DFT results

Task: estimate the DFT (r2SCAN) result for monoclinic LiSrCaZnPN4 (P21).
Answer: compression modulus 82 GPa

Task: estimate the DFT (r2SCAN) result for tetragonal Sc2Rh3Pb2 (I4/mmm).
Answer: net magnetic moment μ 0.00 μB/atom

Task: estimate the hybrid DFT (HSE06) result for cubic RaPo (Fm-3m).
Answer: calculated band gap 2.21 eV

Q: What does DFT (r2SCAN) give for orthorhombic MgNb2Se4(100) (Pbcn) (remark: may be polar)?
A: The surface energy is 0.85 J m⁻².

Q: What does hybrid DFT (HSE06) give for tetragonal Zn4AlAsS4 (I-4)?
A: The calculated band gap is 2.87 eV.

Task: estimate the DFT (r2SCAN) result for monoclinic Pd5Tl3(311) (C2/c).
Answer: surface energy 0.98 J m⁻²

Q: What does HSE06+D3 give for orthorhombic CsAg (Cmcm)?
A: The mean atomic volume is 41.5 A^3/atom.

Task: estimate the r2SCAN+U result for Bi7Ni4AsO24 (P2/c).
Answer: mean atomic volume 12.2 A^3/atom

Task: estimate the DFT (r2SCAN) result for monoclinic Ca3Al2As2P2 (C2/c).
Answer: heat of formation -1.19 eV atom⁻¹

Q: What does a search for surface states (r2SCAN) give for tetragonal Hf2N2Te (P42/nmc)?
A: The calculated part of the energy gap Eg taken up by surface states is 0.12 eV, the calculated energy by which filled surface states extend into the bandgap is 0.03 eV and the calculated extent of unoccupied surface states into the band gap is 0.09 eV.

Task: estimate the DFT (r2SCAN) result for triclinic GdGa23B8N32 (P1) (remark: the magnetic order is undecided).
Answer: site magnetic moment (max.) 6.79 μB, volume magnetization μ0M 0.12 T and magnetic energy difference ΔE = E_other − EFM (lowest-energy other order) 0.0 meV per magnetic atom

Q: What does DFT (r2SCAN) give for triclinic CsAlAs2SeS4 (P1) (temperature: 300, carriers: electrons, doping: 19)?
A: The AMSET electron mobility along the second-best axis at 300 K is 7 cm² V⁻¹ s⁻¹, the polar optical phonon (POP) fraction of intrinsic electron scattering at 300 K is 89 %, the electron POP scattering rate at 300 K (undoped crystal) is 179.2 per ps, the AMSET-calculated mobility at 300 K for an electron concentration of 10¹⁹ cm⁻³ is 10 cm² V⁻¹ s⁻¹, the electrical conductivity at an electron concentration of 10¹⁹ cm⁻³ and 300 K (AMSET) is 16 S/cm and the maximum n-type power factor along the best axis at 300 K (AMSET) is 18.7 μW/(cm K²).